Computed values

crystal  symmetry  case  theory  remark  result
reaction Rh(C2H4)2(acac)* → Rh(C2H4)(acac)* + C2H4* on Rh(211) precovered with 11.2 B per nm²  -  1.78 nm² cell, acac: acetylacetonate  RPBE//rev-vdW-DF2  DFT didn't follow the whole path; it binds differently on the clean surface; the top lies below the separated reactants or products  ΔE$_{TS}$ relative to the clean surface (gas-phase reference for both) -0.60 eV
initially bare amorphous Al2O3, after replacing 5.4 O per nm² by 2 Br each  -  reaction O(surface) + Br2(g) → 2 Br(surface) + 1/2 O2(g), 1.11 nm² cell  HSE06//r2SCAN+rVV10  not checked against measurements; a rebuilt layer, which a real surface needn't reach; one patch of a glass that a learned potential made; the slab may be too thin  average reaction energy from zero to this coverage 0.98 eV
the reaction H2O* → OH* + H* on Si-terminated PtSi(011) (axes b < a < c) precovered with 15.8 Si per nm²  -  1.58 nm² cell  rev-vdW-DF2  not checked against measurements; the surface itself rearranges; the layer rearranges into a lower form than its reference; an adsorbed state may be short-lived; the search may have missed a lower arrangement of the layer  reaction energy for separately adsorbed reactants and products -1.66 eV
a free-standing (011) film of 8 cation layers cut from antipolar orthorhombic (Pbca) ZrO2  -  indexed on a 10.1 × 5.3 × 5.1 Å cell, with 6 H2O taken up on each face per 74 Å² cell  r2SCAN+rVV10  not checked against measurements; some molecules are loosely bound and turn easily; sensitive to the arrangement of H  ionization energy shift with respect to the bare film (referenced to the bulk band edge, average of both faces) -0.63 eV
the reaction Zr(CH3O)(MeCp)* → Zr(MeCp)* + CH3O* on Si-terminated ZrSi2(021) (axes c < a < b)  -  -  harmonic transition-state theory on rev-vdW-DF2  this method missed its lab check on barriers  log10 of the forward rate coefficient in s⁻¹ at 200 °C 5.9; log10 of the forward rate coefficient in s⁻¹ at 300 °C 7.2; log10 of the forward rate coefficient in s⁻¹ at 400 °C 8.1; log10 k$_{b}$ (s⁻¹ per site, unit coverages) at 300 °C 3.8
Ti substituting for Cu at the coincidence interface of Al-terminated θ-CuAl2(001) with TiN(001)  -  one solute atom per 0.72 nm², matched at 1:4 surface cells, rotated by 0°, TiN strained by 0.3% and 0.3%  r²SCAN  this method missed its lab check; an idealized interface, with no sites tried inside the TiN; may depend strongly on the coverage  Rice-Wang change in work of separation per solute atom, solute on the TiN fracture surface (negative if embrittling) 2.59 eV; change in work of separation per unit area, solute on the TiN fracture surface 0.58 J m-2
hydrogen-passivated (2×1) reconstruction of the germanium (001) surface, outside the reaction site  -  reaction SiHCl3(g) → SiHCl2* + Cl* (dissociative adsorption; SiHCl2 goes to the Ge atom and Cl to the Sn atom) at the two atoms of one dimer (bare Ge and bare Sn), 2.56 nm² cell  HSE06-D3(BJ)//r2SCAN+rVV10  not checked against measurements  E$_{ads}$ of the unreacted molecule (negative = bound) -0.62 eV; reaction energy from separated reactants to product -1.70 eV
bilayer of BiTeI (Te-Bi-I from the bottom) on BiTeI (I-Bi-Te from the bottom) in AcB BaC stacking  -  sites lettered from the bottom, anions in capitals  optB86b-vdW  not checked against measurements; sensitive to the choice of valence shells  energy above the AcB CbA stacking 102.58 meV per unit cell; interlayer gap Δz between the interfacial atomic planes 3.954 Å
Ga-vacancy defect near the interface of a pseudomorphically strained Al$_{0.25}$Ga$_{0.75}$N epilayer on GaN(0001)  -  1.0 Å into the GaN from interface 1, the Ga face, (0001), of GaN against Al0.25Ga0.75N, at a site bonded to 4 N, Fermi level at the VBM of GaN, against α-Ga  HISS  one site in one model; a broken-symmetry spin state; a hybrid's energy for a metal is a doubtful reference; not checked against measurements  formation energy of the defect with charge q = +1 6.69 eV
single magnesium adatom at the B-type step edge, with its triangular microfacet, on silver (111)  -  -  GGA-PBEsol  the same calculation in r2SCAN+rVV10 missed its lab check on metal adatoms  adatom binding energy at the foot of the step, relative to the free atom (negative if bound) -2.259 eV
amorphous indium zinc oxide with an atomic In:Zn ratio of 5:1  -  O atom (bonded to 3 In at 2.09 to 2.21 Å), defect-free, quenched sample 7  HSE06 on r2SCAN geometries  such values missed their lab check; a learned potential made the glass  ¹⁷O quadrupolar coupling constant C_Q -2.24 MHz
amorphous La$_{2}$O$_{3}$ with one added Co atom  -  charge +1, mean over cells  r2SCAN+rVV10 on r2SCAN geometries  not checked against measurements; a learned potential made the glass; the glass settles at the lowest site, which raises the barrier; a lower path may be missing  effective migration barrier over 10 Å, measured from the lowest site 2.81 eV
clean Si(001)-2×1 whose outermost atomic layer is P  -  neutral Te atom on Si's site, 2.36 nm² cell  r2SCAN+rVV10  -  bond length averaged over all bonds from a second-atomic-layer Te atom to the host lattice 2.75 Å; average Te–host bond length, third atomic layer, between dimer rows 2.73 Å; mean Te–host bond length at a layer-3 site under a dimer row 2.56 Å; mean Te–host bond length in the fourth atomic layer (under a dimer row) 2.60 Å; mean bond length ⟨d(Te–host)⟩ for Te at a site in the 6th atomic layer 2.67 Å; mean nearest-neighbour Te–host distance in the ninth atomic layer 2.67 Å
OH⁻-induced Si–C bond scission in Si(OH)$_{3}$–CH$_{3}$ (low-k OSG cluster model) in aqueous solution  -  1 further explicit water, etchant at 1 mol/L, associative path  ωB97M-V/SMD//B3LYP-D4  this method missed its lab check; with so few waters the separated reactants lie too high, so the etchant seems too reactive  ΔG of the reactant complex vs. separated reactants (25 °C) -14.9 kJ mol⁻¹; Gibbs energy of activation for TS1 measured from the separated reactants (Si-O formation and H transfer, 25 °C) 32.5 kJ mol⁻¹; Gibbs free energy of the intermediate (adduct) relative to the separated reactants at 25 °C 10.1 kJ mol⁻¹; relative Gibbs energy of TS2 at 25 °C (Si-C cleavage and 2 H transfers, separated reactants = 0) 94.5 kJ mol⁻¹; product-complex free energy at 25 °C, referenced to the free reactants -114.4 kJ mol⁻¹
cubic Au  Fm$\bar{3}$m  Vac$_{\mathrm{Au}}$–H$_{\mathrm{i}}$ pair  PBEsol + defect scattering theory  -  Δρ$_{0}$/c in the dilute limit 3.13 μΩ cm per at.%
hexagonal Al$_{3}$Ir  P6$_{3}$/mmc  freestanding 1.2-nm-thick (10$\bar{1}$0)-oriented thin film, 10 atomic layers, both faces Al-terminated  PBEsol on rescaled r2SCAN geometries  this method missed its lab check on elements' work functions; partly reconstructed from the ideal cut  Φ 4.18 eV
bilayer of PtSSe (Se-Pt-S from the bottom) on H-MoTe2 in AbA BcA stacking  -  sites lettered from the bottom, anions in capitals, strained to a common lattice  optB86b-vdW  not checked against measurements  theoretical band gap 1.03 eV
amorphous indium zinc oxide with an atomic In:Zn ratio of 2:1  -  O atom (bonded to 2 In and 1 Zn; 3.88 Å from the defect) at interstitial H (charge -1; as a hydroxyl; nearest metals In at 2.4 Å, In at 2.6 Å, Zn at 2.7 Å, Zn at 2.7 Å and In at 2.8 Å)  r²SCAN  such values missed their lab check; a learned potential made the glass; it may ionize in a larger cell; metals trap two of the electrons, and in HSE06 such forms are almost never as stable as charge +1; the sign means little, as η is near 1  ¹⁷O quadrupolar coupling constant C_Q -4.03 MHz; electric field gradient asymmetry parameter 0.99
tetragonal CuAl$_{2}$  I4/mcm  brittle cleavage parallel to the (110) crystallographic plane, C16 structure  r²SCAN  this method missed its lab check; leaves out plastic flow and lattice trapping  mode I critical stress intensity factor from the Griffith criterion, minimized over crack-front directions 0.60 MPa m^0.5; mode I critical stress intensity factor from the Griffith criterion, maximized over crack-front directions 0.65 MPa m^0.5
gas-phase abstraction reaction of Br atoms with Ta(CH$_{3}$)$_{3}$Cl$_{2}$ to give Ta(CH$_{2}$)(CH$_{3}$)$_{2}$Cl$_{2}$ and HBr  -  -  transition-state theory with Eckart tunneling on r2SCAN-D4//ωB97X-D3(BJ)  not checked against measurements  log10 of the high-pressure-limit rate constant (cm³ molecule⁻¹ s⁻¹) at 100 °C -13.3; log10 of the high-pressure-limit rate constant (cm³ molecule⁻¹ s⁻¹) at 200 °C -12.8; log10 of the high-pressure-limit rate constant (cm³ molecule⁻¹ s⁻¹) at 300 °C -12.4; log10 of the high-pressure-limit rate constant (cm³ molecule⁻¹ s⁻¹) at 400 °C -12.2
cubic Mo  Im$\bar{3}$m  random substitution of molybdenum by argon, 6.0 per 100 lattice sites, atoms at rest, averaged over directions  r2SCAN + Kubo-Greenwood on PBEsol geometries  -  electrical resistivity in the T → 0 limit 51.6 μΩ·cm; residual electrical resistivity normalized by defect concentration 8.6 μΩ cm per % of sites
decomposition of SiH$_{3}$N(CH$_{3}$)$_{2}$* to SiH$_{2}$N(CH$_{3}$)$_{2}$* + H* over silicon-terminated Mo$_{3}$Si(110) with preadsorbed fluorine (14.8 atoms/nm²)  -  1.35 nm² cell  optB88-vdW//rev-vdW-DF2  the same calculation in rev-vdW-DF2 missed its lab check on clean surfaces' barriers; the surface itself rearranges; counts from the reactant's rearranged layer; the top may be too high, as its layer is in a higher form than the reactant's; may include a further rebuilding of the surface; any barrier to entering the layer is left out; the saddle is mainly another motion than the bond's breaking  saddle-point energy with respect to the gaseous reactant 0.24 eV
amorphous indium gallium zinc oxide with an atomic ratio of In:Ga:Zn = 1:2:1  -  O atom (neighbours Ga at 1.85 Å (which has 4 O), Ga at 1.86 Å (4 O), In at 2.16 Å (6 O)), defect-free, quenched sample 7, 1 eV broadening, energy scale calibrated to ZnO's measured peak  r2SCAN with half a core hole  such values missed their lab check; a learned potential made the glass  E$_{onset}$ (O K-edge, σ = 0.25 Mb) 532.75 eV; O K-edge XAS intensity-weighted average energy (IWAE, 528–548 eV) 538.81 eV; photon energy hν of the single maximum in the O K-edge photoabsorption cross-section 538.6 eV
cubic GaSb  F$\bar{4}$3m  Si_Sb at the Ga core of the 30° Shockley partial dislocation, Burgers vector 1/6⟨112⟩, line along ⟨110⟩, glide plane (111), core structure: glide set, with its core atoms paired along the line, one defect per 17.3 Å of line  HSE06 on r2SCAN geometries  the same calculation in r2SCAN missed its lab check in Si; only the best place tried, as it's hardly bound or is repelled; includes the potential of a charged line, which depends on the cell; an electronic state is unsure  defect–dislocation binding energy for q = -1, positive for attraction -0.02 eV
amorphous gallium zinc oxide with an atomic Ga:Zn ratio of 5:1  -  O atom (bonded to 3 Ga at 1.83 to 2.04 Å), defect-free, quenched sample 7  HSE06 on r2SCAN geometries  such values missed their lab check; a learned potential made the glass  ¹⁷O quadrupolar coupling constant C_Q 7.03 MHz
Sr-doped polar orthorhombic (Pca2_1) Hf$_{0.5}$Zr$_{0.5}$O$_{2}$ with Sr on 3.12% of cation sites, compensating vacancies on 1.56% and uncompensated vacancies on 1.56% of the O sites  -  stress-free, one quasi-random Zr16Hf15SrO62 cell  r²SCAN  not checked against measurements  average clamped static dielectric constant 25.1; ε$_{∞}$ (mean) 5.00; ε$_{a}$ at fixed strain (static, long axis) 22.7; b-axis static k value at fixed strain 26.3; static dielectric constant along the polar c axis at fixed strain 26.4
second transition state in the aqueous cleavage of the Si-Si bond of Si(OH)2-Si on an edge of a ten-atom cage cut from silicon and capped with H, as on a (100) face (a cluster model of silicon) by F⁻ with NH4⁺  -  3 further explicit waters, etchant at 1 mol/L, its parts already together, associative path; at this point: Si-Si breaks  B3LYP-D4/C-PCM  -  d(Si–Si) for the bond to the leaving group 3.002 Å; modulus of the imaginary frequency ω$_{i}$ 48 cm-1
Si0.5Ge0.5(100)-(2×1), with one H on each dimer atom, then modified (added O: 1.6 per nm²)  -  recoil ejection of SiO2 from the surface, kick along the outward normal to the group SiO2 as a whole with ligands that it shared with its neighbours, which has 1 Si-Si, 1 Si-Ge and 2 O-Si bonds to the surface and whose Si lies 2.70 Å below the highest atom, 1.22 nm² cell at 0 K, one trajectory after a recoil of 13.35 eV, the departing fragment being the kicked atoms with any ligands that hung on them, less any that have broken away  r2SCAN molecular dynamics  -  Δz$_{frag}$ at t = 102.41 fs 3.53 Å; Δz$_{frag}$ at t = 127.91 fs 4.01 Å; Δz$_{frag}$ at t = 160.91 fs 4.51 Å; Δz$_{frag}$ at t = 220.91 fs 6.42 Å; Δz$_{frag}$ at t = 222.41 fs 6.44 Å; Δz$_{frag}$ at t = 223.91 fs 6.47 Å
As dangling bond (backed by three Ga) with added OH near the interface of HfO2 on GaAs(110)  -  1.1 Å into the GaAs from interface 2, the lower (110) face of GaAs against HfO2  HSE  one site in one model; the site was built around H, so may be tight; a lower structure may be missing; the passivant doesn't stay bonded at the defect; the defect moves or rebonds away from this site; its depth differs with its charge; not checked against measurements  energy of the passivation reaction with O$_{2}$ and H$_{2}$ molecules as atom reservoirs, Fermi level at the mid-gap of GaAs, exothermic < 0 -3.44 eV; defect passivation reaction energy from H$_{2}$O evolving 1/2 H$_{2}$, exothermic negative, E$_{F}$ at midgap of GaAs -0.82 eV
aqueous-phase Si–H hydrolysis of SiH$_{2}$(OH)-H by H2O  -  3 further explicit waters, in pure water, associative path  PBE0-D3(BJ)/SMD//B3LYP-D4  this method missed its lab check; in ωB97M-V/SMD it lies below a neighboring minimum, so is no barrier from that side  G$_{rel}$ of the 1st TS (Si–O formation with 2-fold H transfer, 25 °C, separated reactants as reference) 84.2 kJ mol⁻¹
H/Si(110) surface, H-covered everywhere but the reaction site  -  reaction SiH4(g) → SiH3* + H* (dissociative adsorption) at two top atoms that face each other across a trough (bare Si and bare Si), 1.25 nm² cell  rev-vdW-DF2//r2SCAN+rVV10  not checked against measurements  E$_{ads}$ of the unreacted molecule (negative = bound) -0.18 eV; reaction energy from separated reactants to product -2.34 eV
gaseous GeH3F  -  name: fluorogermane  binary-encounter-Bethe (BEB) theory on G0W0 levels//ωB97X-D3(BJ)  not checked against measurements  position of the maximum in the electron ionisation cross-section 82 eV